crystal  system  method  remark  (0/2-) CTL below the CBM [eV]
low-density a-InGaZnO4 (5.53 g/cm³) with interstitial O  at a site where it rests at charge 0 as a peroxide ion, with O bonded to Zn at 1.98 Å, In at 2.17 Å, and O bonded to Ga at 1.99 Å, Zn at 2.05 Å, In at 2.57 Å  HSE  a learned potential made the glass; not checked against measurements, and a related check on crystals missed; the RPA puts such levels lower in energy; one site in one model  0.88